When CNH<sub>2</sub>(ads) → CNH(ads) + H(ads) on Si-terminated CoSi<sub>2</sub>(111) is calculated with rev-vdW-DF2 (remark: not checked against measurements), the ΔE<sub>rxn</sub> (species adsorbed separately) is 0.16 eV. We ran rev-vdW-DF2//r²SCAN+rVV10 on the etch step (*O)2SiF2 + HCl(g) + H2O(g) → (*O)SiClF2 + *OH + H2O(g) (HCl breaking the Si-O back bond, with H2O as the proton's relay) on OH-terminated α-quartz SiO<sub>2</sub>(0001) (geminal silanols, 9.7 OH/nm²) (computational cell spanning 1.44 nm² in the surface plane) (remark: not checked against measurements; a better way to the gas may need less) and found that its E<sub>des</sub> of the gaseous product is 0.55 eV. When one Pd atom on suspended single-layer 1T-ZrS<sub>2</sub> with a closest-spaced pair of V_S, one per face (transition state for permeation through the layer) is calculated with r²SCAN+rVV10, the d<sub>⊥</sub> from the sheet mid-plane is 0.23 Å, the net Bader charge of Pd is -0.73 e, the r<sub>min</sub>(Pd–Zr) is 2.52 Å and the ΔE<sub>def</sub>(sheet) is 0.37 eV. We ran r²SCAN with HSE06 band edges on interstitial Zn in rutile SnO2 (P42/mnm) (with the pure elements as reservoirs) (remark: a lower state may be missing; not checked against measurements) and found that its formation energy ΔE<sub>f</sub> with the Fermi level at the center of the bandgap is -1.11 eV and its most stable charge state with the Fermi level at midgap is 2 e. When a parallel bilayer of BN in Ab Bc stacking (sites lettered from the bottom, anions in capitals) is calculated with HSE06-D3(BJ) on r²SCAN+rVV10 geometries (remark: not checked against measurements), the electrostatic potential difference (vacuum above minus vacuum below) is 109.2 mV. We ran r²SCAN-D4//PBE0-D3(BJ) on the gas-phase reaction Ir(EtCp)(CO)2 → Ir(CO)2 + EtCp (remark: not checked against measurements; spin-orbit coupling is treated only roughly) and found that its ΔH<sub>r</sub>(T = 298 K) is 381.6 kJ/mol. When interfacial Cu in the Ru(0001)/N-TiN(111) coincidence interface (N-terminated TiN) (A = 1.01 nm² per solute, coincidence lattice of 16:13 surface meshes, azimuthal rotation 13.9°, TiN strained by 0.3% and 0.3%) is calculated with PBEsol (remark: not checked against measurements; an idealized interface, with no sites tried inside the TiN), the impurity segregation energy from substitutional solution in bulk ruthenium, energetically most favourable site (negative if bound) is -0.70 eV. We ran B3LYP-D4/C-PCM on ethylenediamine-promoted hydrolytic cleavage of the Si–N bond of Si(NH<sub>2</sub>)<sub>2</sub>F-NHSiH<sub>3</sub> (a cluster representing silicon nitride) in water (1 M etchant, 3 more waters treated explicitly, associative channel) (remark: this method missed its lab check; probably overstates the barrier, as another protonated group would leave first; ωB97M-V's Si-N barriers are far below those from measured etch rates) and found that its increase in Gibbs energy at 25 °C across the pair of points setting the barrier in ωB97M-V is 52.7 kJ/mol. When gaseous MoOCl(NEt2) (name: chloro(diethylamido)oxomolybdenum) is calculated with B2GP-PLYP-D3(BJ)//ωB97X-D3(BJ) (remark: not checked against measurements), the vertical detachment energy of the anion is 1.32 eV. When the gas-phase reaction GeH4 + H2S → GeH3(SH) + H2 is calculated with CCSD(T)//PBE0-D3(BJ) (remark: not checked against measurements; the barrier from the reactants' complex may be much higher), the Δ‡H (one step, 298 K, from separated reactants) is 234.8 kJ/mol. We ran PBEsol on HSE06 geometries on an O vacancy (charge 0; 0.3 Å into the Si from the interface; nearest its centre are Si at 1.4 Å, Si at 1.5 Å and O at 2.5 Å) in a stack of SiO2 on Si(001) under 1.5% biaxial tension (remark: atoms' shifts narrowly missed their lab check; one small model of the interface) and found that its mean initial-state Si 2p core-level shift (CLS) in binding energy due to the defect for 2 atoms at 3.3 Å from its centre is 0.09 eV, its defect-induced O 1s core-level binding-energy shift without final-state effects, for an individual atom 3.4 Å from the defect centre is 0.05 eV, its defect-induced Si 2p core-level binding-energy shift without final-state effects, for an individual atom 3.7 Å from the defect centre is -0.05 eV, its defect-induced Si 2p core-level binding-energy shift without final-state effects, for an individual atom 3.9 Å from the defect centre is -0.05 eV, its defect-induced Si 2p core-level binding-energy shift without final-state effects, for an individual atom 4.0 Å from the defect centre is -0.01 eV and its mean initial-state Si 2p core-level shift (CLS) in binding energy due to the defect for 2 atoms at 4.1 Å from its centre is 0.08 eV. When the pre-reaction adduct for gas-phase formation of NH<sub>3</sub> and Si(OSiH<sub>3</sub>)<sub>3</sub>(OCH<sub>2</sub>CH<sub>3</sub>) from CH<sub>3</sub>CH<sub>2</sub>OH and Si(NH<sub>2</sub>)(OSiH<sub>3</sub>)<sub>3</sub> (singlet; second reactant: a molecular model of an amino group on oxide; surface modeled: silicon oxynitride) is calculated with ωB97X-D3(BJ), the Si-O internuclear distance for the bond formed in going from reactants to products is 3.08 Å and the Mayer bond order of the Si–O bond formed in the reaction is 0.04.